Crystal; Symmetry; Case; Functional; Remark; Defect formation energy with EF halfway between the VBM and CBM [eV]
cubic copper tantalum niobium selenide Cu6TaNbSe8; #216; W atom occupying a Ta lattice site, in the growth that favours it most; r²SCAN with HSE06 band edges; further charges may be stable; 0.30
monoclinic Na3BP2; #14; Si atom occupying a P lattice site, site 4e at 0.0 0.72 0.36, in the growth that favours it most; r²SCAN with HSE06 band edges; -; 2.50
Mg3ZnO4; Cm; F on O's site, site 2a at 0.3 0 0.3, in the growth that favours it most; r²SCAN with HSE06 band edges; -; -0.16
trigonal barium cadmium tantalum oxide Ba3CdTa2O9; #164; F atom occupying an O lattice site, site 6i at 0.18 0.82 0.69, in the growth that favours it most; r²SCAN with HSE06 band edges; further charges may be stable; -0.02